HfZr2O [Pnna] by r2SCAN => absolute value of the nuclear quadrupole coupling constant of zirconium 11.4 MHz, highest ν_NQR(Zr) 3.08 MHz, main component Vzz of the EFG tensor at O -0.58 ×10²¹ V/m², (Vxx − Vyy)/Vzz at the O site 0.72, absolute value of the nuclear quadrupole coupling constant of oxygen 0.361 MHz, highest ν_NQR(O) 0.100 MHz
trigonal TaVGaC [P-3m1] by r2SCAN => absolute value of the nuclear quadrupole coupling constant of vanadium 0.541 MHz, highest ν_NQR(V) 0.116 MHz, main component Vzz of the EFG tensor at Ga -12.8 ×10²¹ V/m², (Vxx − Vyy)/Vzz at the Ga site 0.00, absolute value of the nuclear quadrupole coupling constant of gallium 53.1 MHz, highest ν_NQR(Ga) 26.5 MHz